Calculated properties

Q: What does LDA give for Ge2SbAlTe5 (P3m1, trigonal) (biaxially strained by -1% in the (0001) plane)?
A: The energy difference ΔE with respect to the unstrained lattice is 1.644 meV atom⁻¹ and the average in-plane normal stress (+ tensile, − compressive) is -0.978 GPa.

Q: What does rigid-ion Morse (force field) give for BaSrTiSnO6 (F-43m, cubic) (biaxially strained by -4.5% in the (001) plane)?
A: The energy difference ΔE with respect to the unstrained lattice is 50.88 meV atom⁻¹ and the average in-plane normal stress (+ tensile, − compressive) is -15.07 GPa.

Q: What does rigid-ion Morse (force field) give for MgZnO2 (P3m1) (+2.4% biaxial strain in the (0001) plane)?
A: The energy difference ΔE with respect to the unstrained lattice is 4.723 meV atom⁻¹ and the average in-plane normal stress (+ tensile, − compressive) is 1.843 GPa.

Q: What does MACE-MPA-0 (machine-learned potential) give for TiW2NbO8 (Pmmm, orthorhombic) (uniaxial [010] strain of +1%) (remark: doubtful: it relaxed to a cell whose proportions differ from the given one's by over 8%)?
A: The energy difference ΔE with respect to the unstrained lattice is 0.947 meV atom⁻¹ and the tension-positive uniaxial stress is 2.508 GPa.

Q: What does MACE-MPA-0 (machine-learned potential) give for rutile SnO2 (P42/mnm, tetragonal) (biaxially strained by -2% in the (001) plane)?
A: The energy difference ΔE with respect to the unstrained lattice is 8.533 meV atom⁻¹ and the average in-plane normal stress (+ tensile, − compressive) is -5.602 GPa.

Task: estimate the MACE-MPA-0 (machine-learned potential) result for Ga2PAs (Cm) (+1.6% uniaxial strain along [001], other dimensions held).
Answer: energy difference ΔE with respect to the unstrained lattice 2.223 meV atom⁻¹ and tension-positive uniaxial stress 1.972 GPa

Q: What does PET-OMat-S (machine-learned potential) give for Zn2SSe (P-4m2, tetragonal) (biaxially strained by +1% in the (001) plane)?
A: The energy difference ΔE with respect to the unstrained lattice is 1.129 meV atom⁻¹ and the average in-plane normal stress (+ tensile, − compressive) is 0.824 GPa.

Task: estimate the PBE result for Ba2ZrTiO6 (Pmm2) (+1% biaxial strain in the (001) plane).
Answer: energy difference ΔE with respect to the unstrained lattice 2.427 meV atom⁻¹ and average in-plane normal stress (+ tensile, − compressive) 2.886 GPa

Q: What does PET-OMat-S (machine-learned potential) give for TiSn3S4Se4 (C2/m) (+1.2% uniaxial strain along [001])?
A: The energy difference ΔE with respect to the unstrained lattice is 0.670 meV atom⁻¹ and the tension-positive uniaxial stress is 0.720 GPa.

Task: estimate the PBE result for Ti2InCN2 (Cm, monoclinic) (uniaxial [100] strain of +2%).
Answer: energy difference ΔE with respect to the unstrained lattice 1.462 meV atom⁻¹ and tension-positive uniaxial stress 2.181 GPa

Q: What does PBEsol give for W2MoSi6 (C222, orthorhombic) (+1.5% biaxial strain parallel to (100), zero out-of-plane strain)?
A: The energy difference ΔE with respect to the unstrained lattice is 10.34 meV atom⁻¹ and the average in-plane normal stress (+ tensile, − compressive) is 8.123 GPa.

Task: estimate the r²SCAN result for CoSbS (P213) (-2.4% biaxial strain in the (001) plane).
Answer: energy difference ΔE with respect to the unstrained lattice 19.74 meV atom⁻¹ and average in-plane normal stress (+ tensile, − compressive) -8.200 GPa

Q: What does MACE-MPA-0 (machine-learned potential) give for AgAlSSe (Cc, monoclinic) (biaxially strained by +1.5% in the (010) plane)?
A: The energy difference ΔE with respect to the unstrained lattice is 2.632 meV atom⁻¹ and the average in-plane normal stress (+ tensile, − compressive) is 1.193 GPa.

Task: estimate the rigid-ion Morse (force field) result for TiGeO4 (P21/c, monoclinic) (uniaxial [100] strain of -4.5%).
Answer: energy difference ΔE with respect to the unstrained lattice 23.02 meV atom⁻¹ and tension-positive uniaxial stress -16.72 GPa

Q: What does SevenNet-l3i5 (machine-learned potential) give for Mg2Ti3O8 (P63mc, hexagonal) (uniaxial [0001] strain of -1.5%)?
A: The energy difference ΔE with respect to the unstrained lattice is 1.092 meV atom⁻¹ and the tension-positive uniaxial stress is -2.068 GPa.

Q: What does PET-OMAD-S (machine-learned potential) give for a 2D slab of MoReTe4 (+2.4% uniaxial strain along the shortest lattice vector, other dimensions fixed)?
A: The energy difference ΔE with respect to the unstrained lattice is 4.646 meV atom⁻¹ and the in-plane uniaxial stress (+ tensile, − compressive) is 1.824 N/m.

Task: estimate the SCAN result for bütschliite K2CaC2O6 (biaxially strained by -0.5% in the (0001) plane).
Answer: energy difference ΔE with respect to the unstrained lattice 0.355 meV atom⁻¹ and average in-plane normal stress (+ tensile, − compressive) -0.711 GPa

Q: What does PBEsol give for CoNiGeSi (Pmc21, orthorhombic) (uniaxial [100] strain of -4.5%, laterally clamped) (remark: doubtful)?
A: The energy difference ΔE with respect to the unstrained lattice is 17.14 meV atom⁻¹.

Task: estimate the SevenNet-l3i5 (machine-learned potential) result for InGaZnO4 (R3m, rhombohedral) (biaxially strained by -2.4% in the (0001) plane).
Answer: energy difference ΔE with respect to the unstrained lattice 11.73 meV atom⁻¹ and average in-plane normal stress (+ tensile, − compressive) -6.760 GPa

Q: What does SevenNet-l3i5 (machine-learned potential) give for Al2NP (P3m1, trigonal) (biaxially strained by +1.5% in the (0001) plane)?
A: The energy difference ΔE with respect to the unstrained lattice is 3.930 meV atom⁻¹ and the average in-plane normal stress (+ tensile, − compressive) is 2.764 GPa.

Q: What does SevenNet-0 (machine-learned potential) give for Cu2InAlO4 (C2/m, monoclinic) (+1% biaxial strain parallel to (001), zero out-of-plane strain)?
A: The energy difference ΔE with respect to the unstrained lattice is 2.761 meV atom⁻¹ and the average in-plane normal stress (+ tensile, − compressive) is 3.538 GPa.

Task: estimate the LDA result for Pb2ZrTiO6 (P4mm, tetragonal) (biaxially strained by +2.4% in the (001) plane).
Answer: energy difference ΔE with respect to the unstrained lattice 10.02 meV atom⁻¹ and average in-plane normal stress (+ tensile, − compressive) 5.285 GPa

Task: estimate the PBE+D3 result for GeSSe (P3m1, trigonal) (uniaxial [1-100] strain of +1%, laterally clamped).
Answer: energy difference ΔE with respect to the unstrained lattice 0.859 meV atom⁻¹ and tension-positive uniaxial stress 1.258 GPa

Q: What does PET-MAD-S 1.6+D3(BJ) (machine-learned potential) give for Zn3P2 (Ia-3, cubic) (+3% biaxial strain parallel to (001), zero out-of-plane strain)?
A: The energy difference ΔE with respect to the unstrained lattice is 16.58 meV atom⁻¹ and the average in-plane normal stress (+ tensile, − compressive) is 4.678 GPa.

Q: What does PBE+D3(BJ) give for WMoSe4 (P-6m2) (-0.75% uniaxial strain along [0001])?
A: The energy difference ΔE with respect to the unstrained lattice is 0.287 meV atom⁻¹ and the tension-positive uniaxial stress is -0.523 GPa.

Q: What does CHGNet 0.3.0 (machine-learned potential) give for PtNiSi2 (Pmc21) (+3.6% uniaxial strain along [010], other dimensions held)?
A: The energy difference ΔE with respect to the unstrained lattice is 4.861 meV atom⁻¹ and the tension-positive uniaxial stress is 3.046 GPa.

Task: estimate the PET-OMat-S (machine-learned potential) result for rock salt CdSe (uniaxial [111] strain of +3.6%, laterally clamped).
Answer: energy difference ΔE with respect to the unstrained lattice 9.024 meV atom⁻¹ and tension-positive uniaxial stress 3.276 GPa

Task: estimate the EAM (force field) result for FePtPdNi (P2/m, monoclinic) (uniaxial [100] strain of +3%).
Answer: energy difference ΔE with respect to the unstrained lattice 5.018 meV atom⁻¹ and tension-positive uniaxial stress 4.314 GPa

Task: estimate the MACE-MPA-0+D3(BJ) (machine-learned potential) result for SrPbZr2O6 (Pmm2, orthorhombic) (uniaxial [010] strain of -2.4%).
Answer: energy difference ΔE with respect to the unstrained lattice 5.098 meV atom⁻¹ and tension-positive uniaxial stress -4.421 GPa

Q: What does PET-MAD-S 1.6 (machine-learned potential) give for Ba3HfSn2O9 (P4/mmm, tetragonal) (uniaxial [110] strain of +1%, laterally clamped)?
A: The energy difference ΔE with respect to the unstrained lattice is 1.313 meV atom⁻¹ and the tension-positive uniaxial stress is 2.863 GPa.

Task: estimate the PET-OMat-S+D3(BJ) (machine-learned potential) result for Zn5Se2Te3 (I-4m2, tetragonal) (uniaxial [001] strain of +1.5%).
Answer: energy difference ΔE with respect to the unstrained lattice 0.710 meV atom⁻¹ and tension-positive uniaxial stress 0.592 GPa

Q: What does PET-OMat-S (machine-learned potential) give for GaAlAsSb (R3m, rhombohedral) (biaxially strained by +0.8% in the (0001) plane)?
A: The energy difference ΔE with respect to the unstrained lattice is 1.140 meV atom⁻¹ and the average in-plane normal stress (+ tensile, − compressive) is 0.845 GPa.